AlGa<sub>5</sub>NP<sub>5</sub> (Pm), neutral interstitial lithium (Li<sub>i</sub>), 24 atoms/cell
functional: DFT-r2SCAN
largest shift of a host atom: 0.166 Å

TiZr<sub>2</sub>N(100) (Immm), 9.9 Å thick
functional: DFT-HSE06
density of states within about 0.2 eV of the Fermi level: 0.588 states/eV per atom

ZnSiO3 (R3m)
functional: DFT-HSE06
calculated widest gap near the Fermi level: 4.040 eV
calculated gap between filled and empty levels: 4.040 eV

tetragonal perovskite TiPbO<sub>3</sub>, iridium atom occupying a lead lattice site (Ir<sub>Pb</sub>), substituted fraction x = 1/8
functional: r2SCAN+rVV10
net spin moment of the cell: 1 μB

Co<sub>2</sub>FeScSb<sub>2</sub> (Pmn2<sub>1</sub>)
functional: MACE-MPA-0 (machine-learned potential)
volume: 18 Å³/atom

VGaF6 (P-1)
functional: DFT-r2SCAN
magnetic moment: 0.2 μB/atom

ZnCu<sub>3</sub>Ca<sub>2</sub>Ge<sub>4</sub> (P-4m2), neutral copper monovacancy (V<sub>Cu</sub>) (5-fold site), 30 atoms/cell
functional: DFT-r2SCAN
density of states within about 0.4 eV of the Fermi level: 0.331 states/eV per atom

MnCu4Sn (Cm), neutral Sn vacancy, 36-atom cell
functional: DFT-PBEsol
density of states within about 0.4 eV of the Fermi level: 0.380 states/eV per atom
spin polarisation near the Fermi level: -2.82 %
net spin moment of the cell: 0.302 μB
largest spin moment on one atom: 4.025 μB

AlRu<sub>4</sub>Ta<sub>3</sub> (P4/mmm), silicon atom occupying an aluminum lattice site (Si<sub>Al</sub>), substituted fraction x = 1/4
functional: DFT-r2SCAN
density of states within about 0.4 eV of the Fermi level: 0.510 states/eV per atom

AlZnSc<sub>2</sub>(110) (P4/mmm), 4.7 Å thick
functional: DFT-PBEsol
work function: 3.6 eV

Ir<sub>2</sub>Ru<sub>2</sub>SrBaO<sub>12</sub> (C2)
functional: BEEF-vdW
magnetic moment: 0.1 μB/atom

TiBaO<sub>3</sub>(001) (C2/m), 12.1 Å thick
functional: HISS
calculated band gap: 5.8 eV
expt.: bulk TiBaO3 (tetragonal, P4mm): band gap 3.3 eV